First-principles data

Crystal; Case; Functional; Remark; Core-level Ru 3d5/2 binding-energy shift (relative to the substrate's own line) [eV]
clean RuAl(110) surface; "surface Ru atom (bonded to 6 Al and 4 Ru, and to As of the adsorbate; 0.1 Å above the adsorbate-free surface's top heavy atom) beside intact adsorbed AsH3, 1.00 nm⁻² coverage"; PBEsol ΔSCF on r2SCAN+rVV10 geometries; "its lab check passed, but had no case like this; at best metastable, as a reacted form is lower"; 0.19